First-principles data

amorphous SiO2 surface of 4.1 OH/nm² carrying the O-MoOF3* product of the MoOF4 step O-H* + MoOF4 → O-MoOF3* + HF, H2 adsorbed, 1.45 nm² cell; rev-vdW-DF2//r²SCAN+rVV10 (remark: not checked against measurements; one patch of a glass that a learned potential made; the slab has a lower form); adsorption energy of the intact molecule, negative when bound -0.11 eV
glassy InGaZnO4, O atom (bonded to 1 In and 2 Ga; to 1 In, 1 Ga and 1 Zn without the defect; 2.26 Å from the defect) at interstitial H (charge -1; as a hydroxyl; nearest metals Zn at 2.5 Å, Ga at 2.7 Å, Zn at 2.7 Å, In at 2.8 Å and Zn at 2.8 Å); HSE06 on r²SCAN geometries (remark: such values missed their lab check; a learned potential made the glass; metals trap two of the electrons, and in HSE06 such forms are almost never as stable as charge +1; includes a lasting rearrangement of the glass); ¹⁷O NMR quadrupolar coupling parameter C_Q 3.80 MHz